An In atom (neighbours O at 2.13, 2.19, 2.22, 2.22, 2.39 and 2.53 Å; nearest metal Zn at 2.92 Å; 4.74 Å from the defect) at interstitial H (charge 0; as H on metal; nearest metals Zn at 1.7 Å, Ga at 2.0 Å, In at 2.9 Å, In at 3.0 Å and Ga at 3.2 Å) in amorphous In-Ga-Zn-O (In:Ga:Zn = 2:1:2) was studied in LAK on r2SCAN geometries (remark: a learned potential made the glass; the structure isn't a minimum in HSE06; the isotropic part lacks core polarization; this form is never the stable one in HSE06), where its Fermi contact term for ¹¹⁵In equals -36.1 MHz, its ¹¹⁵In hyperfine interaction along the principal axis of weakest coupling equals -32.2 MHz, its principal ¹¹⁵In hyperfine coupling constant of intermediate magnitude equals -38.0 MHz and its strongest principal hyperfine coupling to the indium-115 nucleus equals -38.2 MHz. Within ωB97M-V//ωB97X-D3(BJ), gaseous MoO2I⁺ (cation of: iododioxomolybdenum) is found to have a ground state multiplicity M of 1. HfO2 in the polar orthorhombic Pca2_1 structure doped with Sn at 6.25% of cation sites and containing uncompensated O vacancies at 1.56% of O sites (stress-free, one quasi-random Hf30Sn2O63 cell) was studied in r2SCAN (remark: not checked against measurements), where its lattice constant a equals 5.261 Å, its b-axis lattice constant equals 5.022 Å and its unit-cell parameter c equals 5.070 Å. the aqueous cleavage of the Si-O bond of Si(OH)2-O in the ring Si(OH)2O(SiH2O)2 (a cluster model of strained SiO2) by acid hydrolysis with H3O⁺ (3 further explicit waters, etchant at 1 mol/L, associative path) was studied in r2SCAN-D4/SMD//B3LYP-D4 (remark: this method missed its lab check; probably too high, as the hydronium must stay beside the bond), where its maximum Gibbs energy rise from the reactants or any minimum to a later transition state at 25 °C equals 89.0 kJ/mol and its log10 of the Eyring rate constant per bond (s⁻¹) at 25 °C and 1 M etchant equals -2.8.